Relaxed structures from a DFT study of an As dangling bond (backed by one As, one Ga and one In) near the interface of Al2O3 on As-terminated In0.5Ga0.5As(001)

They can include metastable forms and reference structures, such as a clean host or a free molecule. Learned potentials proposed many of the starting structures, and made any amorphous part.

A reaction's end (Al58As56ClGa24H5In24O81), relaxed in r2SCAN:
249
Lattice="11.849 0 0 0 11.7451 0 -0.5169 -0.4714 31.2563" pbc="T T T"
As 7.847 2.386 0.133
As 4.084 4.732 0.189
As 1.995 1.667 0.339
As 8.023 7.716 0.297
As 10.584 4.796 0.387
H 5.131 5.841 0.368
As 0.569 6.496 0.466
As 3.418 9.346 0.607
Ga 8.533 0.418 1.406
As 9.03 9.75 1.359
In 5.664 8.519 1.539
In -0.021 2.778 1.6
Ga 2.742 11.499 1.58
In 5.607 3.019 1.7
Ga 2.531 5.673 1.881
Ga 8.966 5.898 1.885
In 11.593 8.607 1.896
As 4.237 1.229 3.085
As 10.069 1.371 3.091
As 7.354 4.402 3.145
As 4.099 7.1 3.203
As 7.358 9.765 3.22
As 1.376 10.155 3.217
As 1.449 4.064 3.358
As 10.177 7.16 3.565
Ga 8.71 2.857 4.584
Ga 2.799 8.642 4.635
In 5.894 11.64 4.603
Ga 2.904 2.639 4.701
In 5.69 5.686 4.728
In 11.565 11.545 4.657
In -0.045 5.588 4.851
Ga 8.692 8.514 4.912
As 1.426 1.22 6.112
As 7.445 1.331 6.116
As 4.234 10.121 6.051
As 4.182 4.142 6.196
As 10.066 4.186 6.195
As 1.502 7.192 6.193
As 10.055 10.096 6.222
As 7.273 7.092 6.28
In 11.716 2.709 7.617
Ga 2.823 5.668 7.622
Ga 2.828 11.529 7.579
Ga 8.739 11.594 7.648
In 5.801 2.706 7.654
Ga 8.7 5.654 7.679
In 11.7 8.618 7.661
In 5.723 8.668 7.67
As 4.17 1.243 9.095
As 10.113 1.274 9.106
As 1.431 4.227 9.076
As 7.354 4.2 9.144
As 4.159 7.129 9.095
As 10.069 7.151 9.111
As 1.478 10.084 9.096
As 7.356 10.139 9.103
Ga 2.807 2.756 10.528
Ga 8.756 2.748 10.56
In 5.733 5.684 10.599
In 11.65 5.652 10.57
Ga 2.797 8.569 10.566
Ga 8.714 8.66 10.573
In -0.131 11.554 10.566
In 5.776 11.565 10.626
As 1.421 1.344 12.005
As 7.387 1.352 12.046
As 1.387 7.123 12.021
As 7.329 7.183 12.023
As 4.204 10.002 12.013
As 10.109 10.119 12.044
As 4.144 4.189 12.063
As 10.099 4.157 12.07
Ga 2.819 -0.198 13.32
Ga 8.679 5.668 13.419
Ga 8.792 -0.068 13.494
Ga 2.695 5.621 13.494
In -0.168 8.611 13.521
In -0.14 2.742 13.622
In 5.813 2.8 13.575
In 5.775 8.594 13.62
As 4.156 1.208 14.806
As 1.439 10.217 14.825
As 4.024 7.066 14.943
As 9.988 7.103 14.88
As 7.441 10.232 14.9
As 7.332 4.384 15.065
As 10.145 1.298 15.16
As 1.41 4.205 15.155
Ga 8.803 8.742 16.327
Ga 2.864 8.822 16.269
In 5.653 -0.235 16.378
Ga 2.795 2.474 16.431
Ga 8.713 2.898 16.476
In 11.543 5.748 16.488
In 5.534 5.682 16.599
In -0.074 11.473 16.638
As 0.775 7.936 17.505
As 6.594 7.947 17.506
H 8.437 0.303 17.753
As 2.132 0.542 17.812
As 7.33 1.34 17.776
As 4.563 3.478 17.778
As 10.66 9.422 17.942
As 4.672 9.571 17.855
As 9.981 4.492 18.232
H 1.106 7.647 18.955
Al 3.001 3.964 19.441
O 9.619 -0.259 19.735
O 1.399 4.675 19.73
Al -0.168 3.745 19.848
O 6.873 5.904 19.815
Al 6.918 7.857 19.903
O 0.001 1.957 19.963
Al 8.629 5.718 19.956
Al 1.573 1.052 20.103
Al 7.473 1.752 20.206
O 6.943 9.632 20.169
O 4.541 0.377 20.291
O 8.771 7.492 20.392
Al 10.411 1.036 20.5
O 9.149 2.327 20.51
O 3.814 5.184 20.547
Al 8.34 10.674 20.524
Al 5.639 10.843 20.622
Al 4.508 1.992 20.736
O 2.737 2.507 20.656
O 6.11 2.816 20.693
Al 5.471 5.763 20.87
O 7.139 0.175 20.962
Al 2.116 5.865 21.026
O 5.451 7.532 21.073
O 1.147 -0.113 21.315
O 2.626 7.54 21.402
O 11.133 3.898 21.556
O 8.742 4.966 21.58
O 0.375 6.418 21.577
Al 9.846 8.255 21.655
O -0.319 8.917 21.875
O 9.117 9.871 21.891
Al 9.347 3.332 21.994
Al 4.138 8.338 21.995
O 4.737 10.055 21.997
O 10.503 0.712 22.272
Al 6.188 3.346 22.449
O 6.248 5.148 22.393
Al 1.071 7.864 22.402
Al 0.635 10.427 22.421
O 4.419 2.682 22.475
O 1.962 4.764 22.468
O 7.801 2.561 22.622
Al 0.166 5.013 22.604
Al 2.696 3.198 22.711
Al 7.942 5.91 22.899
O 9.287 7.178 22.981
O 1.917 9.402 23.049
O 1.22 2.414 23.294
Al 9.729 10.825 23.255
Al 11.399 1.798 23.356
O 10.105 2.984 23.642
Al 4.804 10.997 23.562
O 5.903 0.772 23.73
O 4.105 7.741 23.696
O 11.4 10.762 23.878
O 8.477 0.033 24.022
Al 7.492 1.495 24.005
O 3.542 0.535 24.065
O 1.239 7.264 24.088
O 7.097 7.052 24.227
O 6.129 3.183 24.299
O 11.42 5.176 24.286
Al 4.634 1.968 24.392
O 8.336 4.861 24.353
O 6.138 10.024 24.36
O 9.036 9.452 24.534
O 3.216 3.336 24.567
Al 8.808 7.729 24.62
Al 2.58 8.569 24.554
Al 5.397 7.218 24.764
O 3.766 9.991 24.823
Al 9.963 4.265 24.873
Al 7.706 10.474 24.986
O -0.061 1.423 25.052
Al 6.692 4.683 25.065
Al 1.494 2.434 25.175
O 5.121 5.511 25.222
Al 0.842 6.001 25.324
Al -0.173 -0.271 25.503
Al 3.005 -0.264 25.621
O 7.91 1.69 25.798
Al 3.621 4.648 25.753
O 2.526 5.954 25.92
O 1.367 10.78 25.929
O 9.566 7.009 25.969
Al 5.296 9.88 25.978
O 2.454 1.353 26.205
O 4.93 2.012 26.214
O 0.984 3.81 26.154
O 5.324 8.117 26.295
O 2.238 8.479 26.303
O 9.873 3.451 26.432
O 10.318 0.032 26.601
Al 9.532 1.641 26.648
O 7.055 10.305 26.608
Al 6.55 2.389 26.691
O 6.828 4.153 26.717
O 4.386 11.157 26.848
O 0.325 6.685 26.903
Al 10.644 7.579 27.2
O 11.188 9.273 27.238
Al 1.156 9.612 27.338
O 3.521 3.902 27.395
Al 2.178 7.034 27.437
Al 3.48 2.089 27.459
Al 1.09 3.722 27.915
Al 5.226 7.657 28.031
O 3.849 6.57 28.237
Al 9.681 3.768 28.266
Al 6.759 4.891 28.319
Al 7.626 10.105 28.285
Al 10.628 10.705 28.27
O 9.322 2.021 28.396
O 6.832 2.087 28.365
O 6.603 6.623 28.416
O 8.321 8.555 28.435
O 0.506 11.206 28.356
O 1.823 2.19 28.491
O 11.348 4.168 28.636
O 1.8 8.468 28.637
Al 4.719 11.281 28.611
O 1.702 5.319 28.681
O 8.945 11.23 28.674
O 8.46 4.964 28.752
O 10.326 6.797 28.783
O 4.72 9.192 28.759
O 4.388 1.4 28.852
Al 3.609 4.929 28.925
O 6.477 11.268 29.039
Al 8.445 6.932 29.065
Al 7.945 0.901 29.156
O 5.394 4.176 29.182
O 2.988 11.055 29.172
Al 1.595 0.521 29.285
Al -0.074 5.802 29.271
Al 5.596 2.43 29.615
Al 3.078 9.296 29.558
Cl 10.833 9.669 30.366
H 10.295 0.319 30.831
H 9.993 1.003 30.778

A reaction's end (Al58As56ClGa24H5In24O81), relaxed in r2SCAN:
249
Lattice="11.849 0 0 0 11.7451 0 -0.5169 -0.4714 31.2563" pbc="T T T"
As 1.05 0.926 0.19
As 4.095 4.702 0.202
As 7.889 2.055 0.275
As 7.933 7.653 0.296
As 10.55 4.803 0.399
H 5.193 5.727 0.451
As 0.575 6.464 0.528
As 3.397 9.345 0.609
As 9.292 9.643 0.776
In 11.717 2.764 1.596
In 5.659 8.681 1.63
Ga 2.601 11.464 1.589
In 5.639 2.916 1.7
Ga 8.345 -0.029 1.855
Ga 2.543 5.671 1.909
Ga 8.89 5.887 1.876
In 11.524 8.585 1.909
As 4.03 1.285 3.045
As 9.998 1.351 3.123
As 7.298 4.377 3.145
As 4.072 7.151 3.221
As 1.335 4.101 3.335
As 1.29 10.123 3.262
As 7.084 10.145 3.319
As 10.008 7.237 3.543
Ga 8.618 2.805 4.602
Ga 2.768 2.7 4.702
In 5.634 5.695 4.721
Ga 2.691 8.63 4.676
In 11.512 11.595 4.683
In 5.528 11.667 4.732
In 11.637 5.634 4.808
Ga 8.548 8.731 4.81
As 7.256 1.344 6.115
As 1.343 1.267 6.151
As 4.093 4.177 6.191
As 9.947 4.206 6.185
As 1.369 7.175 6.193
As 7.199 7.2 6.202
As 4.006 10.12 6.183
As 9.966 10.156 6.222
Ga 8.605 -0.109 7.627
In 11.607 2.759 7.62
Ga 2.724 5.686 7.62
Ga 8.601 5.728 7.631
In 11.591 8.644 7.65
In 5.7 2.758 7.679
In 5.632 8.688 7.673
Ga 2.67 11.563 7.665
As 4.079 1.278 9.12
As 9.999 1.309 9.09
As 1.346 4.248 9.087
As 7.266 4.272 9.13
As 4.06 7.152 9.095
As 9.974 7.179 9.109
As 1.333 10.103 9.141
As 7.266 10.162 9.106
Ga 2.724 2.786 10.547
Ga 8.669 2.8 10.54
In 5.696 -0.15 10.63
In 11.59 -0.146 10.581
In 5.642 5.723 10.603
In 11.569 5.687 10.565
Ga 2.707 8.596 10.569
Ga 8.628 8.689 10.574
As 1.339 1.363 12.009
As 7.319 1.387 12.037
As 1.312 7.145 12.03
As 7.252 7.208 12.03
As 4.127 10.025 12.011
As 4.073 4.217 12.076
As 10.029 4.184 12.066
As 10.019 10.141 12.062
Ga 2.748 -0.175 13.319
Ga 8.618 5.695 13.414
Ga 8.717 -0.035 13.495
Ga 2.632 5.651 13.502
In 11.617 8.644 13.526
In -0.201 2.776 13.62
In 5.757 2.828 13.573
In 5.705 8.626 13.621
As 4.107 1.226 14.798
As 1.39 10.233 14.837
As 9.931 7.122 14.881
As 7.375 10.258 14.903
As 3.968 7.092 14.955
As 7.291 4.402 15.067
As 10.1 1.317 15.154
As 1.361 4.228 15.159
Ga 2.82 8.845 16.291
Ga 8.749 8.764 16.318
In 5.594 -0.215 16.387
Ga 2.763 2.501 16.425
Ga 8.681 2.911 16.468
In 11.503 5.777 16.481
In -0.115 -0.246 16.642
In 5.499 5.704 16.59
As 0.724 7.961 17.514
As 6.559 7.96 17.512
H 8.415 0.3 17.724
As 2.113 0.56 17.796
As 7.313 1.343 17.771
As 4.566 3.481 17.755
As 10.607 9.446 17.934
As 4.644 9.585 17.88
As 9.993 4.496 18.244
H 1.036 7.657 18.965
Al 3.036 3.964 19.439
O 9.646 -0.218 19.73
O 1.439 4.682 19.739
Al -0.136 3.768 19.849
O 6.913 5.904 19.813
Al 6.954 7.86 19.897
O 0.036 1.983 19.966
Al 8.665 5.719 19.967
Al 1.607 1.075 20.09
Al 7.509 1.756 20.19
O 6.983 9.638 20.156
O 4.573 0.384 20.297
O 8.804 7.497 20.398
Al 10.443 1.069 20.495
O 9.175 2.351 20.515
O 3.86 5.178 20.549
Al 8.378 10.684 20.503
Al 5.676 10.849 20.608
Al 4.547 1.998 20.743
O 2.778 2.515 20.659
O 6.152 2.82 20.699
Al 5.515 5.764 20.87
O 7.176 0.181 20.956
Al 2.17 5.86 21.028
O 5.499 7.533 21.073
O 1.183 -0.091 21.298
O 2.68 7.538 21.386
O 11.178 3.898 21.573
O 8.782 4.976 21.599
O 0.428 6.416 21.577
Al 9.89 8.264 21.648
O -0.263 8.92 21.843
O 9.17 9.888 21.87
Al 9.385 3.342 22.008
Al 4.189 8.344 21.986
O 4.792 10.059 21.997
O 10.54 0.75 22.271
O 6.286 5.154 22.4
Al 1.127 7.876 22.367
Al 0.696 10.428 22.382
O 4.464 2.685 22.483
Al 6.232 3.352 22.452
O 2.019 4.774 22.484
O 7.848 2.574 22.644
Al 0.219 5.017 22.609
Al 2.751 3.207 22.725
Al 7.977 5.921 22.914
O 9.349 7.179 22.982
O 1.989 9.416 23.008
Al 9.785 10.866 23.212
Al 11.455 1.835 23.348
O 1.282 2.424 23.308
Al 4.865 11.002 23.559
O 5.953 0.772 23.734
O 10.154 3.008 23.664
O 4.162 7.738 23.69
O -0.393 10.76 23.828
O 8.536 0.049 24.018
Al 7.533 1.504 24.017
O 3.597 0.542 24.085
O 1.296 7.302 24.058
O 7.149 7.089 24.208
O 6.171 3.174 24.303
O -0.363 5.188 24.3
Al 4.693 1.966 24.413
O 8.371 4.877 24.383
O 6.207 10.036 24.358
Al 2.648 8.59 24.522
O 9.116 9.458 24.516
O 3.276 3.318 24.597
Al 8.864 7.739 24.612
Al 5.453 7.207 24.761
O 3.84 9.993 24.816
Al 10.013 4.293 24.893
O 0.001 1.414 25.036
Al 7.783 10.471 24.965
Al 6.74 4.641 25.103
Al 1.567 2.406 25.2
O 5.184 5.503 25.248
Al 0.894 6.073 25.287
Al -0.095 -0.281 25.433
Al 3.083 -0.271 25.631
O 7.95 1.673 25.821
Al 3.676 4.633 25.78
O 2.553 5.918 25.911
O 1.436 10.747 25.855
O 9.605 7.002 25.971
Al 5.378 9.868 25.971
O 5 1.986 26.243
O 1.032 3.727 26.211
O 2.516 1.323 26.259
O 5.38 8.11 26.295
O 2.313 8.45 26.267
O 9.913 3.459 26.447
O 10.362 0.029 26.524
Al 9.585 1.656 26.623
O 7.168 10.26 26.595
Al 6.609 2.338 26.774
O 6.869 4.103 26.751
O 0.374 6.71 26.865
O 4.464 11.125 26.86
Al 10.692 7.569 27.189
O 11.246 9.272 27.196
Al 1.239 9.589 27.275
O 3.588 3.888 27.426
Al 2.228 7.01 27.428
Al 3.559 2.071 27.503
Al 1.15 3.691 27.951
Al 5.259 7.643 28.03
Al 10.724 10.799 28.073
O 3.896 6.541 28.23
O 0.592 11.227 28.247
Al 9.738 3.729 28.295
Al 6.805 4.857 28.342
Al 7.746 10.061 28.265
O 9.422 1.963 28.39
O 6.642 6.598 28.389
O 8.444 8.503 28.438
O 6.95 2.072 28.45
O 1.92 2.185 28.578
O 1.885 8.471 28.59
Al 4.805 11.252 28.626
O -0.451 4.138 28.67
O 8.529 4.972 28.729
O 1.738 5.311 28.694
O 9.102 11.152 28.731
O 4.774 9.178 28.779
O 4.502 1.372 28.869
O 10.452 6.849 28.85
Al 3.672 4.909 28.965
O 6.594 11.217 28.994
Al 8.432 6.883 29.09
Al 8.045 0.835 29.226
O 5.468 4.135 29.234
O 3.051 11.066 29.195
Al 1.638 0.512 29.298
Al -0.001 5.73 29.367
Al 3.126 9.298 29.572
Al 5.698 2.38 29.712
H 10.937 8.215 29.706
Cl -0.448 9.375 30.2
H 8.95 9.509 30.589

A reaction's end (Al58As56ClGa24H5In24O81), relaxed in r2SCAN:
249
Lattice="11.849 0 0 0 11.7451 0 -0.5169 -0.4714 31.2563" pbc="T T T"
As 7.906 2.021 0.242
As 4.096 4.692 0.198
As 8.026 7.68 0.251
As 9.462 9.697 0.269
As 1.46 1.274 0.386
As 10.567 4.807 0.408
H 5.22 5.691 0.435
As 0.572 6.505 0.52
As 3.438 9.285 0.613
In 5.715 2.876 1.644
In 5.756 8.63 1.569
Ga 2.704 11.32 1.74
Ga 8.549 11.503 1.731
In 11.377 8.671 1.784
In 11.605 2.932 1.874
Ga 2.554 5.73 1.869
Ga 8.897 5.908 1.861
As 4.076 1.293 3.039
As 9.986 1.281 3.144
As 7.318 4.366 3.127
As 4.122 7.155 3.198
As 7.171 10.109 3.248
As 1.241 10.048 3.255
As 1.429 4.188 3.404
As 10.043 7.251 3.514
Ga 8.626 2.799 4.598
Ga 2.806 2.689 4.726
In 5.662 5.685 4.707
Ga 2.728 8.614 4.656
In 5.611 11.624 4.67
In 11.552 11.582 4.705
In 11.654 5.688 4.829
Ga 8.573 8.706 4.784
As 7.274 1.329 6.104
As 4.045 10.127 6.143
As 1.371 1.265 6.157
As 4.13 4.175 6.196
As 9.971 4.21 6.168
As 1.407 7.197 6.209
As 7.223 7.191 6.193
As 9.981 10.14 6.215
In 11.622 2.763 7.614
Ga 2.748 5.683 7.621
Ga 8.62 5.723 7.623
Ga 8.628 11.627 7.619
In 5.729 2.746 7.679
In 5.651 8.684 7.652
In 11.611 8.653 7.659
Ga 2.712 11.558 7.653
As 4.103 1.274 9.119
As 10.018 1.306 9.082
As 1.365 4.246 9.082
As 7.29 4.267 9.126
As 4.085 7.154 9.089
As 9.994 7.175 9.104
As 1.364 10.11 9.136
As 7.281 10.156 9.095
Ga 2.742 2.783 10.542
Ga 8.688 2.796 10.538
In 5.717 -0.156 10.627
In 11.612 -0.144 10.576
In 5.663 5.72 10.597
In 11.586 5.684 10.563
Ga 2.727 8.595 10.565
Ga 8.645 8.686 10.567
As 1.354 1.366 12.008
As 7.335 1.385 12.034
As 1.327 7.146 12.024
As 7.268 7.208 12.026
As 4.143 10.025 12.009
As 4.088 4.218 12.07
As 10.044 4.183 12.063
As 10.035 10.141 12.053
Ga 2.762 -0.175 13.316
Ga 8.631 5.694 13.413
Ga 8.731 -0.037 13.492
Ga 2.644 5.65 13.497
In -0.221 8.642 13.52
In -0.19 2.776 13.62
In 5.769 2.827 13.569
In 5.719 8.625 13.618
As 4.116 1.228 14.796
As 1.397 10.235 14.83
As 3.978 7.093 14.949
As 9.942 7.123 14.88
As 7.387 10.259 14.901
As 7.299 4.404 15.066
As 10.105 1.319 15.154
As 1.368 4.231 15.157
Ga 2.827 8.846 16.283
Ga 8.757 8.765 16.318
In 5.603 -0.214 16.385
Ga 2.767 2.504 16.42
Ga 8.684 2.912 16.471
In 11.507 5.776 16.487
In -0.111 -0.245 16.635
In 5.503 5.706 16.588
As 0.731 7.963 17.512
As 6.563 7.963 17.512
H 8.416 0.306 17.733
As 2.111 0.565 17.792
As 7.313 1.348 17.776
As 4.56 3.492 17.756
As 10.614 9.448 17.933
As 4.645 9.587 17.873
As 9.985 4.5 18.249
H 1.049 7.666 18.964
Al 3.021 3.972 19.435
O 9.635 -0.221 19.738
O 1.421 4.687 19.745
O 6.893 5.908 19.819
Al -0.153 3.772 19.864
Al 6.935 7.861 19.9
O 0.02 1.987 19.969
Al 8.646 5.719 19.968
Al 1.594 1.083 20.083
Al 7.498 1.758 20.199
O 6.965 9.639 20.165
O 4.559 0.384 20.298
O 8.789 7.496 20.391
Al 10.432 1.067 20.503
O 9.165 2.351 20.526
O 3.841 5.186 20.545
Al 8.363 10.684 20.509
O 2.766 2.52 20.643
Al 5.66 10.851 20.619
Al 4.529 1.999 20.74
O 6.135 2.819 20.702
Al 5.494 5.768 20.873
O 7.163 0.182 20.962
Al 2.149 5.865 21.029
O 5.475 7.537 21.078
O 1.167 -0.087 21.288
O 2.653 7.545 21.383
O 11.17 3.894 21.594
O 8.76 4.972 21.599
O 0.407 6.41 21.596
Al 9.873 8.257 21.643
O -0.279 8.92 21.821
O 9.154 9.88 21.872
Al 9.368 3.345 22.022
Al 4.159 8.347 21.989
O 4.763 10.061 22
O 10.531 0.747 22.281
O 6.262 5.151 22.402
Al 1.104 7.882 22.365
Al 0.679 10.426 22.364
O 4.442 2.681 22.484
Al 6.212 3.349 22.456
O 2.023 4.797 22.494
O 7.829 2.568 22.645
Al 0.22 5.011 22.638
Al 2.742 3.227 22.733
Al 7.953 5.915 22.916
O 9.321 7.175 22.974
O 1.974 9.424 23.006
Al 9.768 10.851 23.217
Al 11.447 1.86 23.329
O 1.266 2.46 23.29
Al 4.828 10.997 23.565
O 5.926 0.763 23.729
O 10.138 3.017 23.682
O 4.125 7.734 23.691
O 11.441 10.72 23.822
O 8.507 0.025 24.011
Al 7.513 1.485 24.007
O 3.566 0.532 24.105
O 1.242 7.346 24.071
O 7.124 7.078 24.215
O 6.142 3.17 24.302
O -0.376 5.196 24.324
Al 4.671 1.959 24.414
O 8.34 4.87 24.383
O 6.167 10.023 24.353
Al 2.614 8.588 24.538
O 9.096 9.444 24.519
O 3.251 3.308 24.606
Al 8.856 7.721 24.615
Al 5.422 7.197 24.753
O 3.8 9.983 24.831
Al 9.988 4.312 24.913
O 0.028 1.382 24.983
Al 7.749 10.444 24.954
Al 6.7 4.642 25.102
Al 1.562 2.387 25.201
O 5.132 5.496 25.243
Al 0.798 6.17 25.322
Al -0.095 -0.292 25.4
Al 3.062 -0.288 25.661
O 7.942 1.669 25.799
Al 3.613 4.642 25.782
O 2.455 5.897 25.922
O 9.644 6.97 25.933
O 1.398 10.745 25.944
Al 5.357 9.846 25.974
O 4.987 1.966 26.237
O 0.993 3.648 26.249
O 2.504 1.304 26.282
O 5.343 8.09 26.287
O 2.277 8.43 26.294
O 10.402 0.067 26.518
O 9.888 3.461 26.459
Al 9.563 1.667 26.617
O 7.144 10.216 26.585
Al 6.599 2.331 26.749
O 6.838 4.097 26.746
O 0.307 6.766 26.927
O 4.454 11.104 26.868
Al 10.549 7.604 27.293
O 11.203 9.288 27.3
Al 1.191 9.537 27.321
O 3.566 3.876 27.42
Al 3.573 2.063 27.497
Al 2.17 6.975 27.465
Al 1.125 3.659 27.973
Al 5.235 7.605 28.015
Al 10.709 10.863 28.056
O 3.865 6.516 28.226
O 8.54 8.4 28.243
Al 7.772 9.963 28.24
Al 9.72 3.699 28.317
Al 6.779 4.846 28.343
O 9.409 1.927 28.385
O 6.934 2.004 28.409
O 6.628 6.585 28.379
O 0.565 11.168 28.422
O 1.93 2.16 28.606
O 1.861 8.459 28.638
Al 4.828 11.219 28.624
O -0.465 4.081 28.711
O 1.707 5.297 28.687
O 9.074 11.108 28.658
O 8.482 4.896 28.764
O 10.363 6.712 28.848
O 4.766 9.139 28.772
O 4.499 1.343 28.871
Al 3.653 4.884 28.965
O 6.605 11.134 28.984
Al 8.468 6.838 29.094
Al 8.017 0.769 29.197
O 5.45 4.096 29.219
O 3.079 11.039 29.217
Al 1.711 0.487 29.275
Al -0.054 5.721 29.355
Al 3.141 9.268 29.58
Al 5.721 2.349 29.695
H 0.164 8.874 30.056
H 11.296 8.958 30.245
Cl 10.83 -0.164 31.045

A reaction's end (Al58As56ClGa24H5In24O81), relaxed in r2SCAN:
249
Lattice="11.849 0 0 0 11.7451 0 -0.5169 -0.4714 31.2563" pbc="T T T"
H 1.491 9.47 0.048
As 7.916 2.159 0.204
As 4.123 4.744 0.207
As 1.097 0.887 0.28
As 8.186 7.726 0.251
As 10.704 4.886 0.403
H 5.231 5.78 0.35
As 0.675 6.59 0.485
As 3.738 9.485 0.647
As 9.544 9.757 0.77
In 0.055 2.862 1.581
In 5.976 8.734 1.56
Ga 2.806 11.559 1.616
Ga 8.527 0.21 1.739
In 5.733 3.029 1.693
Ga 2.651 5.798 1.899
Ga 9.058 5.945 1.88
In 11.683 8.623 2.033
As 4.214 1.35 3.066
As 10.172 1.466 3.109
As 7.432 4.45 3.134
As 4.261 7.248 3.164
As 7.448 10.19 3.197
As 1.509 4.181 3.332
As 1.494 10.184 3.28
As 10.16 7.238 3.599
In 5.79 -0.059 4.644
Ga 8.76 2.879 4.596
Ga 2.926 2.763 4.709
In 5.761 5.771 4.701
Ga 2.891 8.686 4.667
In 11.671 11.653 4.65
In -0.039 5.653 4.846
Ga 8.753 8.773 4.847
As 1.484 1.329 6.136
As 7.413 1.395 6.1
As 4.221 10.185 6.136
As 4.242 4.244 6.19
As 10.085 4.251 6.2
As 1.54 7.237 6.183
As 7.338 7.258 6.194
As 10.142 10.229 6.231
Ga 8.748 -0.057 7.628
In -0.111 2.791 7.63
Ga 2.859 5.737 7.622
Ga 8.729 5.78 7.629
In -0.101 8.688 7.647
Ga 2.838 11.618 7.621
In 5.831 2.795 7.663
In 5.774 8.732 7.677
As 4.203 1.329 9.111
As 10.122 1.355 9.103
As 1.466 4.299 9.082
As 7.387 4.315 9.118
As 4.189 7.203 9.095
As 10.103 7.235 9.098
As 1.488 10.162 9.115
As 7.396 10.215 9.102
Ga 2.829 2.827 10.54
Ga 8.773 2.842 10.544
In -0.134 -0.12 10.57
In 5.805 -0.112 10.623
In 11.671 5.723 10.56
In 5.753 5.754 10.6
Ga 2.823 8.642 10.564
Ga 8.746 8.732 10.57
As 1.433 1.407 12.004
As 7.411 1.429 12.036
As 1.407 7.191 12.015
As 7.354 7.25 12.019
As 4.23 10.07 12.009
As 10.12 4.232 12.067
As 4.165 4.259 12.07
As 10.126 10.182 12.058
Ga 2.83 -0.142 13.312
Ga 8.694 5.731 13.421
Ga 8.801 -0.003 13.493
Ga 2.706 5.687 13.492
In -0.151 8.664 13.526
In -0.131 2.803 13.616
In 5.827 2.856 13.572
In 5.794 8.652 13.614
As 4.166 1.26 14.798
As 1.46 10.267 14.825
As 4.038 7.128 14.94
As 10.003 7.156 14.891
As 7.453 10.286 14.9
As 7.345 4.438 15.064
As 10.156 1.355 15.155
As 1.418 4.265 15.15
Ga 8.817 8.797 16.334
Ga 2.874 8.868 16.28
In 5.656 -0.191 16.37
Ga 2.801 2.531 16.415
Ga 8.719 2.944 16.473
In 11.549 5.79 16.501
In -0.066 -0.225 16.624
In 5.535 5.725 16.59
As 0.786 7.98 17.51
As 6.606 7.98 17.509
H 8.437 0.342 17.738
As 2.137 0.594 17.797
As 7.33 1.379 17.76
As 4.566 3.52 17.768
As 10.676 9.473 17.948
As 4.695 9.614 17.865
As 9.982 4.507 18.233
H 1.124 7.701 18.961
Al 2.984 3.945 19.433
O 9.574 -0.27 19.738
O 1.379 4.651 19.733
Al -0.189 3.723 19.849
O 6.854 5.885 19.811
Al 6.898 7.832 19.905
O -0.026 1.934 19.959
Al 8.611 5.698 19.959
Al 1.554 1.038 20.094
Al 7.441 1.738 20.192
O 6.914 9.599 20.196
O 4.481 0.351 20.302
O 8.754 7.472 20.387
Al 10.378 1.021 20.495
O 9.116 2.313 20.508
Al 8.297 10.658 20.528
O 3.79 5.157 20.553
Al 5.583 10.806 20.59
O 2.715 2.496 20.662
O 6.071 2.793 20.693
Al 4.475 1.961 20.754
O 7.085 0.158 20.931
Al 5.449 5.734 20.863
Al 2.095 5.836 21.028
O 5.425 7.501 21.071
O 1.125 -0.139 21.294
O 2.598 7.513 21.399
O 11.112 3.86 21.563
O 8.714 4.942 21.585
O 0.35 6.385 21.578
Al 9.822 8.234 21.649
O -0.338 8.885 21.857
O 9.098 9.854 21.884
Al 9.313 3.307 21.997
Al 4.112 8.303 21.995
O 4.686 10.024 21.983
O 10.477 0.703 22.27
Al 6.156 3.319 22.449
O 6.216 5.118 22.391
Al 1.046 7.833 22.399
Al 0.618 10.393 22.392
O 4.392 2.645 22.489
O 1.946 4.746 22.478
O 7.766 2.529 22.621
Al 0.146 4.981 22.605
Al 2.676 3.179 22.712
Al 7.904 5.885 22.904
O 9.264 7.15 22.972
O 1.886 9.371 23.052
Al 9.705 10.819 23.238
Al 11.377 1.802 23.34
O 1.202 2.401 23.291
O 10.07 2.968 23.648
Al 4.755 10.956 23.552
O 5.862 0.723 23.744
O 4.076 7.701 23.698
O 11.379 10.726 23.848
O 8.434 0.008 23.998
Al 7.444 1.469 24.006
O 3.498 0.501 24.08
O 1.219 7.233 24.087
O 7.071 7.042 24.204
O 6.101 3.13 24.3
O 11.407 5.138 24.289
O 6.087 9.965 24.329
Al 4.601 1.925 24.407
O 8.293 4.831 24.36
O 9.007 9.429 24.53
O 3.193 3.297 24.584
Al 8.78 7.705 24.604
Al 2.549 8.53 24.561
Al 5.375 7.174 24.757
O 3.723 9.954 24.827
Al 9.931 4.256 24.877
Al 7.652 10.439 24.939
O -0.074 1.394 25.029
Al 6.665 4.612 25.088
Al 1.482 2.401 25.18
O 5.108 5.464 25.235
Al 0.832 5.967 25.314
Al -0.175 -0.299 25.447
Al 2.974 -0.301 25.639
O 7.869 1.641 25.804
Al 3.603 4.601 25.779
O 2.507 5.908 25.924
O 9.548 6.938 25.926
Al 5.259 9.837 25.964
O 1.33 10.745 25.952
O 2.419 1.315 26.235
O 4.898 1.968 26.235
O 0.96 3.752 26.179
O 5.302 8.072 26.287
O 2.206 8.437 26.321
O 9.837 3.418 26.426
O 10.296 0.001 26.533
Al 9.493 1.615 26.626
O 7.008 10.295 26.563
Al 6.517 2.315 26.733
O 6.794 4.077 26.735
O 4.356 11.117 26.846
O 0.309 6.645 26.882
Al 10.619 7.5 27.164
O 11.136 9.207 27.205
O 3.477 3.849 27.424
Al 1.114 9.558 27.352
Al 3.452 2.034 27.497
Al 2.141 6.98 27.454
Al 1.068 3.669 27.938
Al 5.201 7.601 28.021
Al 10.543 10.709 28.086
O 3.815 6.522 28.242
Al 7.561 10.049 28.233
Al 9.658 3.71 28.263
Al 6.722 4.8 28.344
O 8.201 8.47 28.33
O 6.822 2.034 28.41
O 9.316 1.955 28.381
O 6.549 6.53 28.423
O 0.407 11.101 28.39
O 1.786 2.125 28.55
O 11.319 4.103 28.649
Al 4.68 11.225 28.613
O 8.898 11.176 28.601
O 1.661 5.271 28.698
O 10.279 6.713 28.737
O 1.759 8.422 28.669
O 4.682 9.146 28.725
O 8.425 4.886 28.76
O 4.371 1.339 28.883
Al 3.58 4.885 28.952
Al 8.391 6.864 29.013
O 6.442 11.203 29.021
O 2.916 11.01 29.135
Al 7.926 0.83 29.174
O 5.364 4.085 29.203
Al 1.511 0.454 29.305
Al -0.133 5.731 29.324
Al 3.064 9.256 29.562
Al 5.589 2.346 29.679
Cl 10.401 9.331 30.165
H 0.598 9.649 31.24
